At the DD-PBE0 on HSE06 geometries level, a P–Be defect pair (PSi–BeSi) in 4H-SiC (#186) (4H polytype, charge 0, spin 1/2, on the hexagonal site of Si and the quasi-cubic site of Si, about C1 symmetry, nucleus: Si with 4 C at 1.86 to 1.90 Å, 1.86 Å from the atom with the most spin, the highest in isotropic coupling's size of 3 such) (remark: the isotropic part lacks core polarization) shows a ²⁹Si isotropic hyperfine coupling constant of 25.5 MHz and an anisotropic HF interaction constant b for ²⁹Si (defined by A∥ = a + 2b) of -1.07 MHz. According to PBEsol on HSE06 geometries, Be on a lattice site (BeSi) in diamond cubic Si (charge -1, spin 1/2, about Cs symmetry, nucleus: Si with 1 Be at 2.33 Å and 3 Si at 2.35 to 2.36 Å, with the most spin) (remark: probably depends on the cell's size; the isotropic part lacks core polarization) has a ²⁹Si isotropic hyperfine coupling constant of -59.7 MHz and an anisotropic HF interaction constant b for ²⁹Si (defined by A∥ = a + 2b) of -15.0 MHz.